Computed values

r2SCAN run on Mg3Cd3Se4Te2 (P3m1), Sb substituting for Te (next to 4 Cd), 1 in 8 finished: ΔE_sub = 1.57 eV